DFT results

Calculations on Nb_4 on clean Si(100)-p(2×2) with buckled dimers (putative global minimum, unreacted with the surface) with HSE06+D3(BJ)//r2SCAN+rVV10 (remark: the same calculation in r2SCAN+rVV10 missed its lab check; an atom lies within the surface; the flat form isn't level) yield a binding energy per atom against free atoms (positive if bound) of 6.26 eV.

With PBEsol, we obtain for Pt6/Rh(111) (putative global minimum, unreacted with the surface) (remark: the same calculation in r2SCAN+rVV10 missed its lab check; a larger cell may hold a lower, longer shape; the program warned about an electronic state) a binding energy per atom against free atoms (positive if bound) of 5.96 eV.

With rev-vdW-DF2, we obtain for Sb_4 on ML 1T-PtSe2 (putative global minimum, unreacted with the surface) (remark: the same calculation in r2SCAN+rVV10 missed its lab check) a binding energy per atom against free atoms (positive if bound) of 2.57 eV and an energy to split into adsorbed clusters of 2 and 2 atoms of 2.54 eV.

With PBEsol, we obtain for Nb_2 cluster on β-Si3N4(10-10) with 4.5 NH2 and 4.5 NH groups per nm² (putative global minimum, unreacted with the surface) (remark: the same calculation in r2SCAN+rVV10 missed its lab check; may include a change of the surface itself; rests on an intact structure that is metastable against reacting with the surface; the program warned about an electronic state) a binding energy per atom against free atoms (positive if bound) of 3.81 eV.

With RPBE, we obtain for a 6-atom Sb cluster on TiN(111), with a full layer of NH in the places of the next N (lowest form found, unreacted with the surface) (remark: the same calculation in r2SCAN+rVV10 missed its lab check; another search's cluster is lower in this method; an idealized termination) a binding energy per atom against free atoms (positive if bound) of 2.07 eV, an energy to split into adsorbed clusters of 4 and 2 atoms of 0.92 eV and an energy to split into adsorbed clusters of 3 and 3 atoms of 2.04 eV.